Calculated properties

- Fe6InRh5O18 (P3): r2SCAN+U (remark: the magnetic order is undecided) net magnetization 0.3 μ_B/atom
- NbKAs2 (C2/c): DFT-r2SCAN net magnetization 0.0 μ_B/atom
- Y2Si3 (Imm2): DFT-r2SCAN net magnetization 0.0 μ_B/atom
- GeTa2Te6 (C2/m): r2SCAN+rVV10 net magnetization 0.0 μ_B/atom